crystal & symmetry & theory & DOS at the Fermi level [per eV per atom] \\
\hline
CaRh3Si2 & P6/mmm & DFT (r2SCAN) & 0.32 \\
orthorhombic intermetallic Ba₂Mg₅Ag₃ & Ibam, orthorhombic & DFT (r2SCAN) & 0.65 \\
trigonal intermetallic Ti₂FeCo₃ & P3̄m1, trigonal & DFT (r2SCAN) & 0.47 \\
orthorhombic Sr₃Au₄Ge₄ (strontium gold germanide) & Immm, orthorhombic & DFT (r2SCAN) & 0.44 \\
trigonal YGaGe (yttrium gallium germanide) & P3m1, trigonal & DFT (r2SCAN) & 0.13 \\
orthorhombic Mo₂Ir₂PtB₅ (molybdenum iridium platinum boride) & Imm2, orthorhombic & DFT (r2SCAN) & 0.41 \\
orthorhombic Ti₄MnN₂ (titanium manganese nitride) & Cmcm, orthorhombic & DFT (r2SCAN) & 0.35 \\
tetragonal intermetallic Ti₃Fe₂Be & P4/mmm, tetragonal & DFT (r2SCAN) & 0.15 \\